Simulation summary

Within LDA, substitutional selenium on the oxygen site in Al<sub>2</sub>Sc<sub>6</sub>O (Fm-3m) (1 of 4 replaced) (remark: doubtful: it includes the strain energy of another functional's geometry) is found to have a substitution energy E<sub>sub</sub> of 5.55 eV. HgGa2Te2Se2 (P1) was studied in r2SCAN, where its compression modulus equals 34 GPa. Rh3PtTe8 (C2/m) was studied in PBEsol, where its electronic DOS in a window of about ±0.4 eV centered on the Fermi energy equals 0.438 states/eV per atom. Substitutional indium on the germanium site in V<sub>2</sub>Ta<sub>2</sub>GeSi (P4mm) (1 of 4 replaced) was studied in PBEsol, where its substitution energy E<sub>sub</sub> equals 2.33 eV. Cd substituting for Sc (next to 12 Co, 1 Sc and 3 Zr) in Sc3ZrCo8 (R3m) (1 in 9) was studied in HSE06 (remark: doubtful), where its substitution energy E<sub>sub</sub> equals -21.17 eV. Within r2SCAN+D3(BJ)-ATM, Sn<sub>2</sub>Zn<sub>2</sub>Cu<sub>4</sub>TeS<sub>5</sub>Se<sub>2</sub> (P1) (far configuration) is found to have a defect–defect interaction energy (negative if attractive) of -0.125 eV. The (11-20) surface of CuGeAsSe (R3m) (7.9 Å film) was studied in vdW-DF2, where its ionization potential equals 5.12 eV. Within LDA, the Ti<sub>3</sub>C<sub>2</sub>N(010) surface (Immm) (d<sub>slab</sub> = 10.6 Å) is found to have a work function of 4.11 eV. Within LDA, substitutional hafnium on the zirconium site (site 2 of 2) in Zr<sub>3</sub>CaN<sub>4</sub> (P6<sub>3</sub>/mmc) (1 of 18 replaced) is found to have an electronic DOS in a window of about ±0.4 eV centered on the Fermi energy of 0.250 states/eV per atom. the Ru<sub>3</sub>W(100) surface (I4/mmm) (d<sub>slab</sub> = 3.8 Å) was studied in r2SCAN, where its electronic DOS in a window of about ±0.2 eV centered on the Fermi energy equals 1.514 states/eV per atom. Ti6Nb3Fe2Co (Cmmm) was studied in PBEsol, where its electronic DOS in a window of about ±0.4 eV centered on the Fermi energy equals 0.940 states/eV per atom, its spin polarisation of the electronic states near the Fermi level equals 3.46 %, its G<sub>H</sub> equals 48.02 GPa, its E<sub>VRH</sub> equals 131.2 GPa, its frequency of the highest optical mode at Γ in the computed cell equals 282.8 cm-1 and its largest single-site spin moment (m<sub>max</sub>) equals 0.420 μB. Within SevenNet-0 (machine-learned potential), substitutional nitrogen on the boron site in W<sub>2</sub>B (I4/mcm) (1 of 8 replaced) is found to have a substitution energy E<sub>sub</sub> of 2.31 eV.